Computed values

SnSiGe₂ (space group P3m1), In_{Sn} (next to 4 Ge), 1 in 8 / PET-OMat-S (machine-learned potential) / substitution energy: 0.33 eV
In, (0001) film, about 14 Å thick, with Ag for the outermost In / GGA-PBE (remark: doubtful) / density of states within about 0.2 eV of the Fermi level: 0.328 states/eV per atom
GeC₃Si₆ (space group Cm) / GFN1-xTB (tight binding) / volume: 15.4 Å³ per atom
NaAuO2 (space group C2/m), (100) surface, 8.9 Å film / GGA-PBE / mean distance to the nearest neighbour: 2.144 Å / distance between the film's outermost nuclei: 6.772 Å / shortest distance between two atoms: 2.051 Å
potassium bismuthate (KBiO₃) (space group R3̄) / MACE-MPA-0 (machine-learned potential) / bulk modulus: 45 GPa
Ta₄CN (space group P3̄m1), neutral V_{C}, 24-atom cell / GGA-PBEsol / mean outward shift of the defect site's first shell of neighbours: 0.016 Å / largest shift of a host atom: 0.017 Å
Ga₄Se₃S, 2D slab / PET-MAD-S 1.6 (machine-learned potential) (remark: doubtful: the cell and its end members may not have kept one structure) / energy of mixing from GaS and GaSe as such sheets: 4.539 meV/atom
PbHgS₂ (space group R3m), Cu_{Hg}, 1 in 7 / rev-vdW-DF2 / lattice constant a: 4.054 Å / lattice constant c: 22.48 Å / mean distance from the doped site to its 4 nearest neighbours: 2.316 Å / change in volume per atom: -1.956 %
sodium sulfide (Na₂S) (space group Pnma), (010) surface, 4.3 Å film / GGA-PBEsol / calculated smallest direct gap: 1.692 eV
HfSi₃O₈ (space group Immm) / GGA-PBEsol (remark: doubtful: the cell and its end members may not have kept one structure) / energy of mixing from SiO2 and HfO2 in the P42/mnm structure: 156.5 meV/atom
orthorhombic MgSiN2 (space group Pna21), Ga substituting for Si, 1 in 8 / PBE+D3 (remark: doubtful: the moment doesn't fit the electron count, so bands are partly filled on this k-mesh) / net spin moment of the cell: 0.871 μB / largest spin moment on one atom: 0.149 μB
NiAg₃ (110) surface (space group P4/mmm), 6.0 Å film / GGA-PBEsol / surface energy: 1.32 J/m²
alpha-LiGaO2 (space group R-3m), (11-20) surface, 7.2 Å film / DFT-LDA / mean distance to the nearest neighbour: 1.903 Å / distance between the film's outermost nuclei: 5.720 Å / shortest distance between two atoms: 1.813 Å
IrSi2 (space group Fm-3m), neutral Ir interstitial, 48-atom cell / r2SCAN meta-GGA / largest shift of a host atom: 0.110 Å
MnBi₂Te₄ (space group R3̄m), 2D slab, 1 layer / DFT-LDA / electron affinity: 4.19 eV
HfSnS₂Se₂ (space group P2/m) / SevenNet-0+D3(BJ) (machine-learned potential) / lowest optical phonon at the zone centre (negative if imaginary): 55.92 cm⁻¹
ZrTi₂N₃ (110) surface (space group I4/mmm), 4.4 Å film / GGA-PBEsol / work function: 2.49 eV
Zr₂AlC MAX phase, neutral V_{C}, 32-atom cell / LAK / density of states within about 0.4 eV of the Fermi level: 0.381 states/eV per atom
W2CoB2 (space group Immm), (100) surface, 6.3 Å film / DFT-LDA / work function: 5.00 eV
CsRbClI (112̄0) surface (space group R3m), 7.7 Å film / MACE-MPA-0+D3(BJ) (machine-learned potential) / surface energy: 0.32 J/m²
MnFeCo (100) surface (space group Fmm2), 6.8 Å film / GGA-PBEsol (remark: doubtful) / net moment: 2.13 μB per atom
In₃AlNP₃ (space group Amm2), neutral V_{In} (next to 1 N), 32-atom cell / r²SCAN+rVV10 / net spin moment of the cell: 1.033 μB / largest spin moment on one atom: 0.481 μB
zirconium carbosulfide MAX phase (112̄0) surface, 6.8 Å film / PET-OMat-S (machine-learned potential) / surface energy: 2.07 J/m²
tetradymite-type Sb2SeTe2 (space group R-3m), sheet, 2 layers / CHGNet 0.3.0+D3(BJ) (machine-learned potential) / cleavage energy: 0.39 J/m²
scotlandite (lead sulfite), (010) surface, 10.6 Å film / HSE06@PBE / calculated band gap: 4.24 eV
W₃Mo₅ (space group C2/m), neutral Mo_{W} (next to 4 Mo and 4 W), 32-atom cell / GGA-PBEsol / mean outward shift of the defect site's first shell of neighbours: -0.003 Å / largest shift of a host atom: 0.004 Å
Bi2Sb2S3Te3, Ti substituting for Sb (6-fold site) in a sheet, 1 in 4 / WC (remark: doubtful) / ionization potential: 4.92 eV
tin dioxide (SnO₂) (space group P3̄m1), 2D slab, 2 layers / SevenNet-l3i5+D3(BJ) (machine-learned potential) / cleavage energy: 0.34 J/m²
scheelite-type hafnium germanate, neutral V_{Hf}, 24-atom cell / GGA-PBE / mean outward shift of the defect site's first shell of neighbours: 0.211 Å / largest shift of a host atom: 0.487 Å
SrCrO₂ (space group P4/mmm), Au_{Cr}, 1 in 8 / PBE+rVV10L+U (remark: doubtful: the moment doesn't fit the electron count, so bands are partly filled on this k-mesh) / net spin moment of the cell: 3.889 μB / largest spin moment on one atom: 3.595 μB
TiWGe (101̄0) surface (space group P6̄2m), 18.2 Å film / GGA-PBE / work function: 4.28 eV
SiO2 (space group P6322), Ga substituting for Si, 1 in 12 / DFT-LDA (remark: doubtful: it includes the strain energy of another functional's geometry) / substitution energy: 6.17 eV